DFT results

r2SCAN meta-GGA gives Co4Hf4Sb3Sn (space group #215) a bulk elastic modulus of 150 GPa. r2SCANh predicts that PrNdW2N6 (space group R3) has a volume per atom of 12.7 Å³ per atom.